β-ZrF4(100), top Zr atom (originally bonded to 6 F) carrying 1 acnac (the surface has 1 F fewer; acnac = 4-iminopent-2-en-2-olate), 1.54 nm² cell / r2SCAN+rVV10 / Bader charge of the Zr atom 2.81 e / total Bader charge of the ligands -0.41 e / outward displacement of the Zr atom 0.07 Å / length of the Zr atom's shortest bond to the surface 2.08 Å / number of the Zr atom's remaining bonds to the surface 5
fluorinated monoclinic ZrO2(-111), with 18.0 F per nm², top Zr atom (originally bonded to 6 F; already out on the surface, 6.4 Å from its lattice site) carrying 3 H (the surface has 3 F fewer), in a rebuilt form of the surface, 1.33 nm² cell / r2SCAN+rVV10 (remark: includes a rearrangement of the surface; the surface has many rebuilt forms, and lower ones may exist; the surface is metastable, as it has a lower form) / Bader charge of the Zr atom 2.64 e / total Bader charge of the ligands -1.73 e / outward displacement of the Zr atom -2.89 Å / length of the Zr atom's shortest bond to the surface 2.01 Å / number of the Zr atom's remaining bonds to the surface 4
β-ZrF4(100) slab with one ZrF4 unit added, added Zr atom (originally bonded to 6 F) carrying 2 THF, cell area 1.54 nm² / r2SCAN+rVV10 (remark: a state may be metastable) / Bader charge of the Zr atom 2.86 e / total Bader charge of the ligands 0.26 e / outward displacement of the Zr atom 0.09 Å / length of the Zr atom's shortest bond to the surface 2.05 Å / number of the Zr atom's remaining bonds to the surface 4